Computed values

Q: What does rev-vdW-DF2 give for CH3NH* dissociation to CH2NH* + H* on the CoSi2(110) surface exposing both Co and Si (remark: this method missed its lab check)?
A: The activation barrier from the adsorbed reactant is 0.97 eV.

Q: What does a collision-limit estimate on ωB97M-V//PBE0-D3(BJ) give for the gas-phase reaction TaCl5(OH2) → TaCl5 + H2O (remark: not checked against measurements)?
A: The log10 of an upper bound on the high-pressure rate constant in s⁻¹ (200 °C) is 8.6, the log10 of an upper bound on the high-pressure rate constant in s⁻¹ (300 °C) is 9.9 and the log10 of an upper bound on the high-pressure rate constant in s⁻¹ (400 °C) is 10.8.

Q: What does rev-vdW-DF2 give for the band of the symmetric Ge-H stretch of GeH3 bonded to Si (one mode per cell) at the reacting site after the step GeH4(g) → GeH3* + H* (at two neighbouring top atoms (bare Si and bare Si)) on otherwise H-covered Si(111) (1.2 nm² cell) (remark: the product may have lower forms)?
A: The harmonic wavenumber is 2041 cm-1.

Task: estimate the ωB97M-V/C-PCM//B3LYP-D4 result for Si–O bond cleavage in Si(OSiH3)2(OH)-OH (a cluster model of SiO2) by F⁻ in aqueous solution (3 further explicit waters, etchant at 1 mol/L, associative path) (remark: this method missed its lab check).
Answer: Gibbs energy of the reactant complex relative to the separated reactants (25 °C) 11.6 kJ/mol, Gibbs energy of the first transition state relative to the separated reactants (Si-F forms, 25 °C) 32.9 kJ/mol, Gibbs energy of the intermediate relative to the separated reactants (adduct, 25 °C) 18.9 kJ/mol, Gibbs energy of the second transition state relative to the separated reactants (Si-O breaks and 2 H transfers, 25 °C) 76.9 kJ/mol and Gibbs energy of the product complex relative to the separated reactants (25 °C) 23.3 kJ/mol